DFT results

GaRu$_{2}$V$_{2}$ [#63] by DFT-PBEsol => E$_{form}$ -0.35 eV per atom
Al$_{3}$Ga$_{3}$Mn$_{2}$ [#21] by DFT-HSE06 (remark: doubtful) => E$_{form}$ -0.07 eV per atom
GeMn$_{2}$Sc$_{2}$Si [#31] by DFT-HSE06 (remark: not the ground state) => E$_{form}$ -0.63 eV per atom
Ag$_{8}$Cr [#139] by DFT-PBEsol => E$_{form}$ 0.14 eV per atom
BiSSc$_{4}$Te$_{2}$ [#47] by DFT-r2SCAN => E$_{form}$ -1.31 eV per atom
Rh$_{3}$TiZr$_{2}$ [#71] by DFT-r2SCAN => E$_{form}$ -0.89 eV per atom
Ti6AsPO [Cm] by DFT-PBEsol => E$_{form}$ -1.33 eV per atom
NbMnFeAl [F-43m] by SevenNet-0 (machine-learned potential) => E$_{form}$ -0.36 eV per atom
PbSSnTe [#47] by AM05 (remark: doubtful: it includes the strain energy of another functional's geometry) => E$_{form}$ -0.28 eV per atom
Hf2MoPd [P4/mmm] by PET-OMat-S (machine-learned potential) => E$_{form}$ -0.45 eV per atom
Co$_{3}$Mn$_{4}$Ni [#139] by DFT-HSE06 (remark: doubtful: it includes the strain energy of another functional's geometry) => E$_{form}$ -0.07 eV per atom
InAl2AsSb2 [Imm2] by PET-OMat-S (machine-learned potential) => E$_{form}$ -0.21 eV per atom
Hf$_{5}$Te$_{8}$ [#12] by vdW-DF2 (remark: doubtful: it includes the strain energy of another functional's geometry) => E$_{form}$ -0.63 eV per atom
Fe2Rh3Cu [P-3m1] by MACE-MPA-0 (machine-learned potential) => E$_{form}$ -0.04 eV per atom
Ba$_{2}$Br$_{2}$CP$_{2}$ [#12] by vdW-DF3-opt2 => E$_{form}$ -1.23 eV per atom
Au$_{2}$Hf$_{2}$In [#136] by r2SCAN+rVV10+SOC (remark: doubtful: it includes the strain energy of another functional's geometry) => E$_{form}$ -0.57 eV per atom
AgLa$_{2}$P$_{4}$Pd$_{3}$ [#115] by optB86b-vdW (remark: doubtful: it includes the strain energy of another functional's geometry) => E$_{form}$ -0.92 eV per atom
HfPtS$_{4}$ [#12], free-standing 2D crystal, 1-layer by PET-MAD-S 1.6+D3(BJ) (machine-learned potential) => E$_{form}$ -1.10 eV per atom
CuAg3Bi2O8 [P-1] by DFT-PBEsol => E$_{form}$ -0.62 eV per atom
CoGeTi$_{2}$ [#26] by MS-B86bl (remark: doubtful: it includes the strain energy of another functional's geometry) => E$_{form}$ -0.53 eV per atom
AgGaOS [#24] by DFT (LDA) (remark: doubtful: it includes the strain energy of another functional's geometry) => E$_{form}$ -0.93 eV per atom
In$_{3}$Sc$_{2}$ [#83] by DFT-r2SCAN => E$_{form}$ -0.50 eV per atom
MoS$_{4}$Te$_{4}$W$_{3}$ [#8], free-standing 2D crystal, 1-layer by optB88-vdW => E$_{form}$ -0.45 eV per atom
C$_{3}$N$_{4}$Nb$_{4}$Ta$_{3}$ [#156] by DFT-PBEsol => E$_{form}$ -0.92 eV per atom
CdGaNO$_{2}$Zn [#4] by DFT-PBEsol => E$_{form}$ -1.05 eV per atom
Pd$_{2}$Se$_{6}$Te [#162] by DFT-PBEsol => E$_{form}$ -0.22 eV per atom
InNi$_{4}$Pd$_{2}$Sn [#38] by RPA@r2SCAN => E$_{form}$ -0.27 eV per atom
CuRh$_{2}$W [#139] by WC (remark: doubtful: it includes the strain energy of another functional's geometry) => E$_{form}$ -0.14 eV per atom
CoIr$_{2}$Mn [#119] by MACE-MPA-0 (machine-learned potential) => E$_{form}$ -0.11 eV per atom
Nb4W3 [R-3m] by MACE-MPA-0 (machine-learned potential) => E$_{form}$ -0.05 eV per atom
AuCoF$_{6}$ [#2], free-standing 2D crystal, 1-layer by rMS-RPBEl (remark: doubtful: it includes the strain energy of another functional's geometry) => E$_{form}$ -1.25 eV per atom
BrClHNa [#8] by DFT-HSE06 => E$_{form}$ -1.12 eV per atom